First-principles data

formula & functional & remark & result & experiment \\
\hline
InxAl1−xN (x = 0.1875)/GaN, pseudomorphic on GaN(0001) & HSE06 + spin-orbit coupling & - & CBM of GaN relative to In0.1875Al0.8125N -0.311 eV; theoretical bandgap of GaN 3.22 eV & - \\
Si/Ge, pseudomorphic on Si0.5Ge0.5(110) & HSE06 + spin-orbit coupling & - & CBM of Ge relative to Si 0.392 eV; VBM of Si relative to Ge -0.819 eV; theoretical bandgap of Si 0.975 eV; theoretical bandgap of Ge 0.548 eV & the interface of Si with Ge: conduction band offset 0.23 eV (in size, 298 K, n-Ge on p-Si heterojunction, capacitance-voltage), valence band offset 0.4 eV (in size, polycrystalline Ge film on n-type and p-type Si) \\
BaSn0.25Ti0.75O3/BaSnO3 on SrHfO3(001) & a dielectric-dependent hybrid + spin-orbit coupling & this method failed a lab check: barrier for electrons & CBM of BaSnO3 relative to BaSn0.25Ti0.75O3 -0.676 eV & - \\
PbTiO3/BaxSr1−xTiO3 (x = 0.5), pseudomorphic on K0.5Na0.5TaO3(001) & a dielectric-dependent hybrid + spin-orbit coupling & this method failed a lab check: barrier for electrons & CBM of Ba0.5Sr0.5TiO3 relative to PbTiO3 0.0178 eV & - \\
GaSb/In0.375Al0.625As0.375Sb0.625, pseudomorphic on GaSb(001) & HSE06 + spin-orbit coupling & - & CBM of In0.375Al0.625As0.375Sb0.625 relative to GaSb 0.166 eV; VBM of GaSb relative to In0.375Al0.625As0.375Sb0.625 0.437 eV; theoretical bandgap of GaSb 0.589 eV; theoretical bandgap of In0.375Al0.625As0.375Sb0.625 1.19 eV & - \\
InxGa1−xAs (x = 0.125)/InxAl1−xP (x = 0.6875), pseudomorphic on GaAs(001) & HSE06 + spin-orbit coupling & - & CBM of In0.6875Al0.3125P relative to In0.125Ga0.875As 0.444 eV; VBM of In0.125Ga0.875As relative to In0.6875Al0.3125P 0.603 eV; theoretical bandgap of In0.125Ga0.875As 1.09 eV; theoretical bandgap of In0.6875Al0.3125P 2.14 eV & - \\
In0.125Al0.3125Ga0.5625N/AlxGa1−xN (x = 0.125), pseudomorphic on GaN(0001) & HSE06 + spin-orbit coupling & - & CBM of Al0.125Ga0.875N relative to In0.125Al0.3125Ga0.5625N 0.139 eV; theoretical bandgap of In0.125Al0.3125Ga0.5625N 3.24 eV; theoretical bandgap of Al0.125Ga0.875N 3.47 eV & - \\
BaZrO3/BiScO3, pseudomorphic on LaInO3(001) & a dielectric-dependent hybrid + spin-orbit coupling & this method failed a lab check: barrier for electrons & CBM of BiScO3 relative to BaZrO3 -1.02 eV & - \\
AlxGa1−xAs (x = 0.1875)/In0.5Al0.4375Ga0.0625As, pseudomorphic on In0.375Al0.625As(001) & HSE06 + spin-orbit coupling & - & CBM of In0.5Al0.4375Ga0.0625As relative to Al0.1875Ga0.8125As 0.00507 eV; VBM of Al0.1875Ga0.8125As relative to In0.5Al0.4375Ga0.0625As 0.235 eV; theoretical bandgap of Al0.1875Ga0.8125As 1.10 eV; theoretical bandgap of In0.5Al0.4375Ga0.0625As 1.34 eV & - \\
Al0.0625Ga0.9375As0.4375P0.5625/In0.125Al0.375Ga0.5As0.8125Sb0.1875, pseudomorphic on GaAs(001) & HSE06 + spin-orbit coupling & - & CBM of In0.125Al0.375Ga0.5As0.8125Sb0.1875 relative to Al0.0625Ga0.9375As0.4375P0.5625 0.0173 eV; VBM of Al0.0625Ga0.9375As0.4375P0.5625 relative to In0.125Al0.375Ga0.5As0.8125Sb0.1875 -0.402 eV; theoretical bandgap of Al0.0625Ga0.9375As0.4375P0.5625 1.75 eV; theoretical bandgap of In0.125Al0.375Ga0.5As0.8125Sb0.1875 1.36 eV & - \\
GaAs1−xSbx (x = 0.125)/InxGa1−xP (x = 0.5), pseudomorphic on GaAs(001) & HSE06 + spin-orbit coupling & - & CBM of In0.5Ga0.5P relative to GaAs0.875Sb0.125 0.211 eV; VBM of GaAs0.875Sb0.125 relative to In0.5Ga0.5P 0.672 eV; theoretical bandgap of GaAs0.875Sb0.125 1.06 eV; theoretical bandgap of In0.5Ga0.5P 1.94 eV & - \\
AlAs0.625Sb0.375/Al0.75Ga0.25As0.9375Sb0.0625 on GaAs(001) & HSE06 + spin-orbit coupling & - & CBM of Al0.75Ga0.25As0.9375Sb0.0625 relative to AlAs0.625Sb0.375 0.136 eV; VBM of AlAs0.625Sb0.375 relative to Al0.75Ga0.25As0.9375Sb0.0625 0.467 eV; theoretical bandgap of AlAs0.625Sb0.375 1.18 eV; theoretical bandgap of Al0.75Ga0.25As0.9375Sb0.0625 1.79 eV & - \\